Computed values

Within r2SCAN+U, AgCeFr2I6 [Fm-3m] is found to have a formation energy from the elements of -1.47 eV atom⁻¹.